Simulation summary

Ca2PdAuP2 [P-6m2]
functional: r2SCAN
heat of formation: -1.08 eV/atom

K3BiSc2Se6 [#12]
functional: r²SCAN+rVV10
K 3p orbital occupancy per atom: 6.0
mean energy of the filled potassium 3p states measured from the valence band edge: -13.42 eV
Bi 6s orbital occupancy per atom: 2.0
mean energy of the filled bismuth 6s states measured from the valence band edge: -9.78 eV
Bi 6p orbital occupancy per atom: 2.2
Sc 3d orbital occupancy per atom: 1.6

Li2EuGeO2S2 [#5]
functional: r²SCAN shifted to the HSE06 gap
long-wavelength refractive index: 2.01
optical permittivity ε_opt: 4.06
refractive index at 589 nm: 2.10
Δn(λ → ∞): 0.078
589 nm birefringence: 0.079
Abbe number: 12

La4PTe3 [#166]
functional: r²SCAN+rVV10
abs. cross section per particle volume (small sphere in water, 400–700 nm): 11 μm²/μm³
abs. cross section per particle volume (small sphere in water, 700–1350 nm): 24 μm²/μm³

Ba2TeO5 [#5]
functional: HSE06
calculated smallest direct band-gap energy E_g,dir: 4.61 eV
calculated E_g (with SOC): 4.10 eV
calculated minimum direct band gap with spin-orbit coupling: 4.61 eV

Co9Se8 [Fm-3m]
functional: r2SCAN
bulk modulus divided by modulus of rigidity: 1.10
compressional wave velocity: 4.11 km/s
S-wave velocity V_S: 2.63 km/s
mean sound velocity v_m: 2.89 km/s
Debye temperature θ_D: 337 K
lower limit of lattice thermal conductivity: 0.80 W m⁻¹ K⁻¹

Ba2LaAl2Sb4 [#12]
functional: r²SCAN+rVV10
incompressibility: 39 GPa

Ca5MnO6 [#12]
functional: HSE06
size of the largest magnetic moment inside any manganese atomic sphere: 4.37 Bohr magnetons